Calculated properties

Q: What does DD-PBE0 on HSE06 geometries give for a Cd_In center in bixbyite In2O3 (Ia-3, #206) (charge 0, spin 1/2, on the In site with 6 O at a mean 2.19 Å, about C2 symmetry, nucleus: In with 6 O at 2.14 to 2.23 Å, 4.33 Å from the atom with the most spin, mean of 2 alike) (remark: the sign means little, as η is near 1)?
A: The quadrupolar coupling constant CQ of ¹¹⁵In is 124 MHz.